{"formula": "hexagonal La₂O₃", "sg": "P3̄m1", "case": "biaxially strained by -1.5% in the (0001) plane", "xc": "r2SCAN", "strain energy per atom [meV per atom]": 5.569, "mean in-plane normal stress in the tension-positive convention [GPa]": -3.691}